DFT results

Task: estimate the LAK on r²SCAN geometries result for a Ga atom (bonded to 4 O; 3.24 Å from the defect) at an O vacancy holding one H (charge -1; as H on metal; the missing O was bonded to 2 Ga and 1 Zn; nearest metals Zn at 1.6 Å, Ga at 1.8 Å, Ga at 1.9 Å, Zn at 3.2 Å and In at 3.3 Å) in amorphous InGaZnO4 (remark: such values missed their lab check; a learned potential made the glass; it may ionize in a larger cell; metals trap two of the electrons, and in HSE06 such forms are almost never as stable as charge +1).
Answer: ⁷¹Ga C_Q 20.0 MHz